According to r2SCAN, Pt2SnSiS2 [P21] has a m_h* (harmonic average over directions) of 0.376 m_0, a frequency of the highest optical mode at Γ in the computed cell of 388.9 cm-1 and a mixing energy relative to PtSiS and PtSnS in the Pca21 structure of 45.03 meV per atom.
According to rVV10, Au2BrI [P-421m] has a m_h* (harmonic average over directions) of 0.590 m_0, an isotropic shear modulus μ (Hill approximation) of 7.17 GPa, a Young's modulus (Voigt–Reuss–Hill average) of 19.30 GPa, an elastic stiffness c11 of 28.83 GPa and an elastic stiffness c12 of 16.05 GPa.
According to r2SCAN, Rb2In4IClBr4 [Cmmm] has a m_h* (harmonic average over directions) of 0.524 m_0 and a frequency of the highest optical mode at Γ in the computed cell of 134.7 cm-1.
At the PBEsol level, CaSrMgMoO6 [F-43m] (remark: doubtful) shows a m_h* (harmonic average over directions) of 1.306 m_0.
At the HSE06 level, NaInZrF6 [P312] (remark: doubtful) shows a m_h* (harmonic average over directions) of 2.160 m_0.
At the r2SCAN level, Na2S3 [Fdd2] shows a m_h* (harmonic average over directions) of 2.272 m_0.
At the N12 level, Cd3Zn2Se3Te2 [Cm] shows a m_h* (harmonic average over directions) of 0.450 m_0.
At the WC level, GaAl6BN8 [F-43m] (remark: doubtful) shows a m_h* (harmonic average over directions) of 0.640 m_0.
At the MS-PBEl level, PbZnSe2 [R3m] shows a m_h* (harmonic average over directions) of 0.662 m_0.
According to r2SCAN, CdPb3SSeTe2 [Cm] has a m_h* (harmonic average over directions) of 0.150 m_0.
According to r2SCAN+D3(BJ)-ATM, K2Cu2SSe [Amm2] has a m_h* (harmonic average over directions) of 0.564 m_0.
At the r2SCAN level, Ga3AlPSb3 [Pmm2] shows a m_h* (harmonic average over directions) of 0.116 m_0.
At the PBEsol level, KCdGaTe3 [P1] (remark: doubtful: the gap is so narrow that the bands may be inverted) shows a m_h* (harmonic average over directions) of 0.966 m_0.
At the PBEsol level, Ga2Al2Te5Se [P1] shows a m_h* (harmonic average over directions) of 0.346 m_0, an isotropic shear modulus μ (Hill approximation) of 17.29 GPa, a Young's modulus (Voigt–Reuss–Hill average) of 42.57 GPa, a frequency of the highest optical mode at Γ in the computed cell of 373.4 cm-1, a mixing energy relative to GaAlSe3 and GaAlTe3 in the Cc structure of 4.069 meV per atom and a Poisson's ratio (Hill) of 0.231.
According to r2SCAN, Mg4Te3O [P-43m] has a m_h* (harmonic average over directions) of 0.542 m_0.
According to HSE06, MoW3N8 [P-6m2] has a m_h* (harmonic average over directions) of 0.386 m_0, an isotropic shear modulus μ (Hill approximation) of 253.6 GPa, a Young's modulus (Voigt–Reuss–Hill average) of 625.8 GPa, an elastic stiffness c11 of 638.1 GPa, an elastic stiffness c12 of 202.5 GPa and an elastic stiffness c13 of 211.6 GPa.